Relaxed structures from a DFT study of Rh on Zr's site in ZrO2 (P21/c)

They can include metastable forms, forms that only their symmetry keeps from distorting, and reference structures, such as a clean host or a free molecule. Many lattices were held, and may come from another functional. Learned potentials proposed many of the starting structures, and made any amorphous part.

A supercell with the defect (96 O, 1 Rh and 47 Zr atoms, charge +1), relaxed in HSE06:
144
Lattice="-4.2917 -10.4497 -5.2508 4.2917 -10.4497 5.2508 -11.1685 5.2249 5.2802" pbc="T T T"
Zr -3.39 -10.208 -3.724
O -4.947 -9.094 -2.744
O -4.476 -11.787 -2.562
O -4.493 -6.556 -2.487
O -2.61 -14.775 -1.839
O -7.761 -9.541 -1.824
O -2.616 -9.536 -1.845
O -2.604 -4.308 -1.842
Zr -6.061 -10.667 -1.524
Zr -6.058 -5.44 -1.508
Zr -3.812 -13.285 -1.109
Zr -8.966 -8.058 -1.084
Zr -3.812 -8.05 -1.087
O -2.11 -17.381 -0.783
O -7.259 -12.155 -0.772
O -2.097 -12.162 -0.795
O -12.415 -6.938 -0.768
O -7.264 -6.921 -0.763
O -2.101 -6.928 -0.776
O -0.268 -19.691 -0.139
O -5.373 -14.41 -0.119
O -0.215 -14.412 -0.128
O -10.535 -9.179 -0.104
O -5.37 -9.177 -0.113
O -0.226 -9.181 -0.119
O -10.538 -3.953 -0.108
O -5.357 -3.945 -0.12
O -0.221 -3.937 -0.134
O -4.916 -11.72 0.109
O -10.084 -6.493 0.147
O -4.928 -6.491 0.146
O -3.043 -13.964 0.78
O -8.197 -8.746 0.799
O -3.027 -8.74 0.796
O -13.387 -3.495 0.814
O -8.189 -3.534 0.79
O -3.03 -3.481 0.773
Zr -1.353 -18.063 1.113
Zr -6.486 -12.838 1.109
Zr -1.345 -12.841 1.103
Zr -11.646 -7.611 1.126
Zr -6.493 -7.614 1.122
Zr -1.325 -7.614 1.107
Zr -11.65 -2.386 1.118
Zr -6.488 -2.399 1.114
Zr -1.358 -2.364 1.076
Zr -4.24 -15.451 1.531
Zr 0.905 -15.46 1.527
Zr 0.914 -10.25 1.545
Zr -9.395 -10.228 1.538
Zr -4.241 -10.225 1.531
Zr -9.398 -5.002 1.546
Zr -4.237 -4.994 1.534
Zr 0.899 -4.996 1.529
Zr -4.25 0.217 1.538
O -2.528 -11.347 1.845
O -12.859 -6.115 1.847
O -2.531 -6.118 1.838
O -2.533 -16.575 1.85
O -7.692 -11.354 1.857
O -7.708 -6.151 1.889
O -7.692 -0.921 1.868
O -2.548 -0.902 1.861
O -5.808 -14.336 2.51
O -0.647 -14.321 2.505
O -10.965 -9.121 2.521
O -5.8 -9.106 2.517
O -0.557 -9.114 2.528
O -10.967 -3.884 2.522
O -5.81 -3.885 2.52
O -0.656 -3.872 2.5
O -5.809 1.337 2.518
O -5.363 -17.016 2.758
O -10.522 -11.84 2.765
O -5.354 -11.792 2.755
O -0.203 -11.787 2.758
O -10.528 -6.573 2.78
O -5.359 -6.559 2.776
O -0.205 -6.57 2.758
O -10.514 -1.346 2.774
O -5.354 -1.345 2.768
O -8.625 -14.762 3.422
O -3.468 -14.763 3.411
O -8.626 -9.533 3.432
O -3.458 -9.535 3.415
O -8.626 -4.311 3.43
O -3.47 -4.313 3.413
O -8.624 0.89 3.438
O 1.799 -9.612 3.469
Zr -6.922 -15.898 3.743
Zr -12.073 -10.676 3.747
Zr -6.93 -10.681 3.741
Zr -1.775 -10.678 3.747
Zr -1.766 -5.446 3.73
Zr -12.083 -5.44 3.751
Zr -6.926 -5.444 3.756
Zr -12.078 -0.222 3.757
Zr -6.915 -0.233 3.753
Zr 0.495 -13.26 4.132
Zr -9.849 -13.312 4.178
Zr -4.677 -13.29 4.16
Zr -9.833 -8.06 4.179
Zr -4.668 -8.059 4.164
Zr 0.501 -8.053 4.18
Zr -9.836 -2.84 4.176
Zr -4.671 -2.833 4.171
Zr -9.813 2.372 4.164
O -8.135 -12.163 4.484
O -2.975 -12.153 4.482
O 2.21 -12.086 4.465
O -2.967 -6.928 4.481
O -8.131 -1.718 4.508
O -8.156 -6.885 4.557
O -6.245 -9.178 5.146
O -1.085 -9.181 5.133
O -6.241 -3.957 5.17
O -10.998 4.043 5.237
O -10.951 -11.743 5.406
O -5.793 -11.723 5.391
O -0.639 -11.72 5.387
O -10.93 -6.491 5.426
O -5.787 -6.509 5.419
O -0.617 -6.512 5.376
O -10.94 -1.265 5.409
O -5.795 -1.273 5.397
O -3.9 -8.754 6.05
O -9.057 -8.736 6.07
O 1.233 -8.727 6.052
O -9.056 -3.555 6.08
O -3.904 -3.516 6.055
O -9.089 1.743 6.066
Zr -7.339 -7.652 6.375
Zr -2.196 -7.623 6.363
Zr -7.374 -2.4 6.379
Zr -5.092 -10.245 6.792
Zr -5.1 -5.002 6.802
O -8.551 -11.346 7.118
O -3.42 -6.148 7.113
O -8.56 -0.901 7.113
O -8.524 -6.168 7.278
O -6.643 -9.099 7.772
O -6.735 -3.961 7.838
O -6.253 -6.527 8.051
Rh -7.755 -5.45 8.95
